Calculated properties

At the HSE level, monoclinic Na3TaSe3S (Cm, monoclinic) shows a computed band gap of 3.15 eV.